| Formula | System | Method | Remark | Optical (conductivity) effective mass of holes [m0] | Unscreened plasma frequency [eV] |
|---|---|---|---|---|---|
| GaP:Cd (F-43m, N_Cd = 7.7×10²⁰ cm⁻³, 3.12% of Ga sites) | regularly spaced neutral dopants, constrained to the pristine r2SCAN cell, no SO coupling | TASK on r2SCAN geometries | the same calculation in HSE06 missed its lab check | 0.456 | 1.53 |
| GaP:Be (F-43m, N_Be = 7.7×10²⁰ cm⁻³, 3.12% of Ga sites) | regularly spaced neutral dopants, constrained to the pristine r2SCAN cell, no SO coupling | DFT-r2SCAN | the same calculation in HSE06 missed its lab check | 0.463 | 1.52 |
| InAlP2 in the P-4m2 structure with 12.5% Be occupancy of the Al sublattice (1.4×10²¹ cm⁻³) | ordered alloy supercell, periodic charge-neutral doping, pristine r2SCAN lattice constants, SOC not included | DFT-r2SCAN | the same calculation in HSE06 missed its lab check | 0.690 | 1.65 |
| diamond-structure Ge (Fd-3m) in which Cd replaces 1.56% of the atoms (N_Cd = 6.8×10²⁰ cm⁻³) | periodic neutral impurities, r2SCAN lattice of the undoped host, spin-orbit coupling neglected, conduction band minimum taken at the L point | HSE06 on r2SCAN geometries | this method missed its lab check; the band is ill-defined at some k-points; the mass is rough, as the band is strongly mixed | 0.330 | 2.39 |
| AlAs:Zn (F-43m, N_Zn = 3.4×10²⁰ cm⁻³, 1.56% of Al sites) | regularly spaced neutral dopants, constrained to the pristine r2SCAN cell, no SO coupling | DFT-r2SCAN | the same calculation in HSE06 missed its lab check | 0.580 | 0.901 |
| AlAs:Mg (F-43m, N_Mg = 6.8×10²⁰ cm⁻³, 3.12% of Al sites) | regularly spaced neutral dopants, constrained to the pristine r2SCAN cell, no SO coupling | LAK on r2SCAN geometries | the same calculation in HSE06 missed its lab check | 0.601 | 1.25 |
| CdTe:Cu (F-43m, N_Cu = 9.0×10²⁰ cm⁻³, 6.25% of Cd sites) | without spin-orbit coupling, r2SCAN+rVV10 cell size and shape kept as before doping, periodically spaced neutral dopants | TASK on r2SCAN geometries | the same calculation in HSE06 missed its lab check; the mass is rough, as the band is strongly mixed | 0.711 | 1.32 |
| bulk AlSb (F-43m) in which Zn substitutes for 6.25% of the Al (N_Zn = 1.1×10²¹ cm⁻³) | without spin-orbit coupling, r2SCAN+rVV10 cell size and shape kept as before doping, periodically spaced neutral dopants | HSE06 on r2SCAN geometries | this method missed its lab check | 0.428 | 1.86 |
| bulk BAs (F-43m) in which Zn substitutes for 3.12% of the B (N_Zn = 1.1×10²¹ cm⁻³) | regularly spaced neutral dopants, constrained to the pristine r2SCAN cell, no SO coupling | DFT-r2SCAN | the same calculation in HSE06 missed its lab check | 0.364 | 2.08 |